Computed values

1. CsCl-type RuAl Σ3 (112)[1-10] symmetric tilt boundary with interstitial H, 4.59 solute atoms per nm²: r2SCAN shortest H–Ru interatomic distance 1.80 Å, shortest H–Al interatomic distance 2.04 Å, q_Bader(H solute) -0.43 e, change in grain boundary normal expansion with respect to the clean boundary 0.09 Å